Calculated properties

## pristine In0.5Ga0.5As(110), O atom (bonded to 2 O) of intact adsorbed O3, at a coverage of 0.69/nm²
r2SCAN+rVV10 results
remark: the alloy is an ordered stand-in; at best metastable, as a reacted form is lower
length of the shortest oxygen–oxygen bond: 1.43 Å
max. O-O bond distance: 1.44 Å
Δz above the uppermost heavy atom of the adsorbate-free surface: 0.5 Å